Computed values

Formula, Case, Functional, Remark, Result
clean Cu(111), "dimethylbis(methylcyclopentadienyl)hafnium adsorbed on a full inhibitor layer of aniline (bound by aniline → C6H6N* + ½ H2; 5.4 per nm²), cell footprint 1.48 nm², gas pressure set to 10 Pa", transition-state theory on rev-vdW-DF2//r2SCAN+rVV10, not checked against measurements; with estimated vibrations, "log10(equilibrium coverage) of the molecularly adsorbed species at 250 °C, as a fraction of sites and with reactions neglected -10.9"
a-HfO2 with an OH site density of 6.7 sites/nm², "HfCl4 adsorbed on a full inhibitor layer of 1,2,4-triazole (bound by triazole + OH* → C2H2N3* + H2O; 4.2 per nm²), in-plane cell area 1.19 nm²", transition-state theory on ωB97M-V//r2SCAN+rVV10, not checked against measurements; one patch of a glass that a learned potential made; with estimated vibrations, k_B T² d ln k_des/dT for molecular desorption at 250 °C 1.50 eV; log10 of the rate coefficient for molecular desorption in s⁻¹ at 150 °C 0.3; log10 of the rate coefficient for molecular desorption in s⁻¹ at 250 °C 3.7; log10 of the rate coefficient for molecular desorption in s⁻¹ at 350 °C 6.0
clean W(110), "reaction C6H5* + H2 → C6H6 + H* at a full inhibitor layer of C6H6 (bound by C6H6 → C6H5* + ½ H2; 2.7 per nm²), in-plane cell area 1.48 nm²", optB88-vdW//r2SCAN+rVV10, r2SCAN+rVV10 missed its lab check on layers' densities and losses, "ΔE, separated reactants → adsorbed products -0.92 eV; overall energy change of reaction from isolated reactants to isolated products 1.03 eV; by-product desorption energy 1.95 eV"
bare TiN(100) surface, "reaction MoCl5 → MoCl4* + Cl* at a full inhibitor layer of phenylphosphonic acid (bound by PhPO3H2 → PC6H6O3* + ½ H2; 4.5 per nm²), in-plane cell area 1.78 nm²", optB88-vdW//r2SCAN+rVV10, "not checked against measurements; a product has no bond to the surface, and might desorb", "ΔE, separated reactants → adsorbed products -1.59 eV"